SOGGA gives a neutral Ca vacancy (Vac_Ca) in CaVB4 [No. 191] (24-atom cell) a DOS within ~0.4 eV of EF of 0.272 states/eV per atom. HISS+SOC predicts that an atomically thin sheet of ordered HfS1.5Te0.5 [No. 6] (1 layer) has a calculated min. direct gap of 0.900 eV.